With r²SCAN+SOC, we obtain for p-type transport in K2PdS2 in Immm, orthorhombic (remark: The undoped crystal's own electrons and holes change the coefficient by 10 μV/K or more up to 10¹⁸ per cm³ at 900 K, and the second set's often at heavier doping and lower temperature too. Those values hang on the gap, and on giving electrons and holes the same relaxation time. r2SCAN usually makes a gap too narrow. HSE06 gives these bands a gap of 2.24 eV) a maximum S²σ/τ at 300 K of 32 ×10¹⁰ W/(m K² s), a maximum S²σ/τ at 600 K of 52 ×10¹⁰ W/(m K² s) and a maximum S²σ/τ at 900 K of 61 ×10¹⁰ W/(m K² s).